Calculations on a neutral O monovacancy (V_O) (site 2 of 3) in alpha-BiB3O6 (vs. pure elements, 30 atoms/cell) with PBE yield a formation enthalpy of 4.64 eV.

With r2SCAN, we obtain for a neutral Si monovacancy (V_Si) (site 6 of 6) in Ge2Si3 in R3m (Ge-rich environment, 40 atoms per supercell) (remark: doubtful: it includes the strain energy of another functional's geometry) a formation enthalpy of 2.88 eV.

With r2SCAN+D3(BJ), we obtain for the neutral Ga self-interstitial (Ga_i) in Ga8Se5S3 in P3m1 (vs. pure elements, 48 atoms/cell) a formation enthalpy of 2.18 eV.

Calculations on a neutral Bi monovacancy (V_Bi) (site 2 of 2) in kochkarite (Bi4PbTe7) in P-3m1 (vs. pure elements, 36 atoms/cell) with r2SCAN+D3(BJ) (remark: doubtful: it includes the strain energy of another functional's geometry) yield a formation enthalpy of 2.82 eV.

With PET-OMAD-S (machine-learned potential), we obtain for a neutral Li interstitial in MgSnN2 in P-6m2 (32-atom cell, from the pure elements) a formation enthalpy of -0.40 eV.

With PET-OMat-S (machine-learned potential), we obtain for a neutral B monovacancy (V_B) (site 2 of 2) in CoMnB2 in I-4m2 (vs. pure elements, 32 atoms/cell) a formation enthalpy of 1.64 eV.

Calculations on a neutral Ge vacancy (site 2 of 2) in Si2CGe in Pm (32-atom cell, from the pure elements) with PBEsol yield a formation enthalpy of 2.67 eV.

With r2SCAN, we obtain for a neutral Li interstitial defect (Li_i) in SiSn in F-43m (Sn-rich environment, 32 atoms per supercell) (remark: doubtful: it includes the strain energy of another functional's geometry) a formation enthalpy of 0.29 eV.

Calculations on a neutral Cd monovacancy (V_Cd) (site 1 of 5) in ZnCd5Se3Te3 in Cm (vs. pure elements, 36 atoms/cell) with SevenNet-0 (machine-learned potential) yield a formation enthalpy of 1.78 eV.

With MACE-MPA-0 (machine-learned potential), we obtain for a neutral In monovacancy (V_In) (next to 2 N and 2 P) in In3NPAs in Imm2 (vs. pure elements, 30 atoms/cell) a formation enthalpy of 2.47 eV.

Calculations on a neutral P vacancy (site 1 of 3) in Ga2BP3 in Cc (36-atom cell, from the pure elements) with r2SCAN (remark: doubtful: it includes the strain energy of another functional's geometry) yield a formation enthalpy of 2.95 eV.

Calculations on a neutral Cl monovacancy (V_Cl) (5-fold site) in Suzuki-type MgLi6Cl8 in Fm-3m (vs. pure elements, 30 atoms/cell) with r2SCAN (remark: doubtful: it includes the strain energy of another functional's geometry) yield a formation enthalpy of 4.87 eV.